Crystal & Symmetry & System & Functional & Remark & Result \\
\hline
zinc-blende InAs & F-43m & Mn on In's site & r2SCAN+rVV10, against HSE06's band edges & - & acceptor CTL w.r.t. VBM 0.16 eV; ionization energy of the deepest defect level, measured from the nearer band edge 0.16 eV \\
Mo3Bi2O12 & P2_1/c, #14 & Ga_Bi defect & r2SCAN, against HSE06's band edges & - & acceptor CTL w.r.t. VBM 3.29 eV; ionization energy of the deepest defect level, measured from the nearer band edge 0.39 eV \\
ZnMgSi2As4 & I-4, #82 & Na_Zn defect & r2SCAN, against HSE06's band edges & - & acceptor CTL w.r.t. VBM 0.21 eV; ionization energy of the deepest defect level, measured from the nearer band edge 0.21 eV; defect emission peak energy 1.31 eV \\
Sb2Se2S & R-3m, #166 & Ca_Sb defect & a hydrogen-like model (on r2SCAN+rVV10's band mass) & a hydrogen-like estimate & acceptor CTL w.r.t. VBM 0.00 eV; ionization energy of the deepest defect level, measured from the nearer band edge 0.00 eV \\
HgCd2Se3 & Cc & Cu on Hg's site & r2SCAN+rVV10, against HSE06's band edges & - & acceptor CTL w.r.t. VBM 0.68 eV; ionization energy of the deepest defect level, measured from the nearer band edge 0.26 eV; defect emission peak energy 0.11 eV; defect capture barrier E_b (classical) 0.02 eV \\
SnGe7Te8 & R3m & interstitial C & a hydrogen-like model (on r2SCAN+rVV10's band mass) & a hydrogen-like estimate & acceptor CTL w.r.t. VBM 0.00 eV; ionization energy of the deepest defect level, measured from the nearer band edge 0.00 eV \\
ZnErRbSe3 & Cmcm, #63 & Mg_Er defect & r2SCAN+rVV10, against HSE06's band edges & 4f levels left out & acceptor CTL w.r.t. VBM 0.68 eV; ionization energy of the deepest defect level, measured from the nearer band edge 0.68 eV \\
InGa3N4 & Cm & Mg on In's site & r2SCAN, against HSE06's band edges & - & acceptor CTL w.r.t. VBM 0.34 eV; ionization energy of the deepest defect level, measured from the nearer band edge 0.34 eV \\
HgMgSi2As4 & I-4, #82 & Li_Mg defect & a hydrogen-like model (on r2SCAN's band mass) & a hydrogen-like estimate & acceptor CTL w.r.t. VBM 0.03 eV; ionization energy of the deepest defect level, measured from the nearer band edge 0.03 eV \\
SnZn2SiN4 & Pmn2_1, #31 & In_Si defect & r2SCAN, against HSE06's band edges & - & acceptor CTL w.r.t. VBM 0.55 eV; ionization energy of the deepest defect level, measured from the nearer band edge 0.55 eV \\
Bi3ScBa3 & Cmce, #64 & Co_Sc defect & r2SCAN+rVV10, against HSE06's band edges & - & acceptor CTL w.r.t. VBM 0.30 eV; ionization energy of the deepest defect level, measured from the nearer band edge 0.31 eV; defect emission peak energy 0.71 eV; defect capture barrier E_b (classical) 0.57 eV \\
tetragonal MoBaO4 & - & K_i defect & r2SCAN, against HSE06's band edges & - & acceptor CTL w.r.t. VBM 5.29 eV \\
alpha-Si3N4 & - & In_Si defect & r2SCAN, against HSE06's band edges & - & acceptor CTL w.r.t. VBM 1.00 eV; ionization energy of the deepest defect level, measured from the nearer band edge 1.00 eV; defect emission peak energy 4.34 eV; defect capture barrier E_b (classical) 5.91 eV \\
CdSnSbP & Cc & Ag on Cd's site & a hydrogen-like model (on r2SCAN+rVV10's band mass) & a hydrogen-like estimate & acceptor CTL w.r.t. VBM 0.02 eV; ionization energy of the deepest defect level, measured from the nearer band edge 0.02 eV \\
GaIn3P4 & P-43m, #215 & Cd_Ga defect & a hydrogen-like model (on r2SCAN's band mass) & a hydrogen-like estimate & acceptor CTL w.r.t. VBM 0.05 eV; ionization energy of the deepest defect level, measured from the nearer band edge 0.05 eV \\
BiSb7Te12 & C2/m, #12 & Ca_Sb defect & a hydrogen-like model (on r2SCAN+rVV10's band mass) & a hydrogen-like estimate & acceptor CTL w.r.t. VBM 0.00 eV; ionization energy of the deepest defect level, measured from the nearer band edge 0.00 eV \\